Simulation summary

Sr$_3$B$_2$Se$_6$ (C2/c); r2SCAN+rVV10; high-frequency edge of the phonon DOS: 769 cm-1; highest longitudinal-optic mode frequency at the Brillouin zone centre: 769 cm-1; first moment of the normalized phonon density of states: 209 cm-1; first-moment Debye temperature: 402 K; largest gap in the vibrational density of states (VDOS): 287 cm-1; E$_{ZPE}$: 39.0 meV atom⁻¹
half-Heusler HfPdSn (F-43m); DFT (r2SCAN); high-frequency edge of the phonon DOS: 206 cm-1; highest longitudinal-optic mode frequency at the Brillouin zone centre: 206 cm-1; first moment of the normalized phonon density of states: 141 cm-1; first-moment Debye temperature: 270 K; largest gap in the vibrational density of states (VDOS): 0 cm-1; E$_{ZPE}$: 26.2 meV atom⁻¹
Mg$_9$Si$_5$ (P6$_3$/m); DFT (r2SCAN) (remark: may be too low, without LO-TO splitting); high-frequency edge of the phonon DOS: 355 cm-1
Ag$_3$AsO$_4$ (C2/c); DFT (r2SCAN); high-frequency edge of the phonon DOS: 810 cm-1; highest longitudinal-optic mode frequency at the Brillouin zone centre: 810 cm-1; first moment of the normalized phonon density of states: 285 cm-1; first-moment Debye temperature: 547 K; largest gap in the vibrational density of states (VDOS): 266 cm-1; E$_{ZPE}$: 53.1 meV atom⁻¹
La$_2$NiAlO$_6$ (C2/m); r2SCAN+U; high-frequency edge of the phonon DOS: 728 cm-1; first moment of the normalized phonon density of states: 338 cm-1; first-moment Debye temperature: 648 K; largest gap in the vibrational density of states (VDOS): 0 cm-1; E$_{ZPE}$: 62.8 meV atom⁻¹; constant-volume specific heat (Cv, 298 K): 0.426 kJ/(kg K)
spinel MgAl$_2$S$_4$; DFT (r2SCAN); high-frequency edge of the phonon DOS: 480 cm-1; highest longitudinal-optic mode frequency at the Brillouin zone centre: 480 cm-1; first moment of the normalized phonon density of states: 270 cm-1; first-moment Debye temperature: 518 K; largest gap in the vibrational density of states (VDOS): 0 cm-1; E$_{ZPE}$: 50.2 meV atom⁻¹
ordered Sr$_{0.2}$Ca$_{0.8}$Te (I4/mmm); r2SCAN+rVV10; high-frequency edge of the phonon DOS: 222 cm-1; highest longitudinal-optic mode frequency at the Brillouin zone centre: 222 cm-1; first moment of the normalized phonon density of states: 119 cm-1; first-moment Debye temperature: 229 K; largest gap in the vibrational density of states (VDOS): 0 cm-1; E$_{ZPE}$: 22.2 meV atom⁻¹
LaFe$_2$P$_2$ (I4/mmm); DFT (r2SCAN); high-frequency edge of the phonon DOS: 374 cm-1; first moment of the normalized phonon density of states: 217 cm-1; first-moment Debye temperature: 416 K; largest gap in the vibrational density of states (VDOS): 16 cm-1; E$_{ZPE}$: 40.3 meV atom⁻¹; constant-volume specific heat (Cv, 298 K): 0.359 kJ/(kg K)